First-principles data

appearance of Cl⁺ from gaseous FeCl$_{3}$ under electron impact (co-products: FeCl$_{2}$ + 2 e⁻) / PBE0-D3(BJ)//ωB97X-D3(BJ) (remark: not checked against measurements) / thermochemical threshold energy at 0 K: 15.36 eV
electron-induced dipolar dissociation of gaseous BH(NH$_{2}$)$_{2}$ into H⁻ and B(NH$_{2}$)$_{2}$⁺ / CCSD(T)//ωB97X-D3(BJ) (remark: not checked against measurements) / thermochemical threshold energy at 0 K: 9.67 eV
reaction GaF(OH)(g) + e⁻ → Ga(OH)⁺(g) + F(g) + 2e⁻ / CCSD(T)//ωB97X-D3(BJ) (remark: not checked against measurements) / thermochemical threshold energy at 0 K: 12.86 eV
Cl⁻ production by DEA to gas-phase SeCl(NH$_{2}$) with Se(NH$_{2}$) as the neutral fragment / PBE0-D3(BJ)//ωB97X-D3(BJ) (remark: not checked against measurements) / thermochemical threshold energy at 0 K: -0.92 eV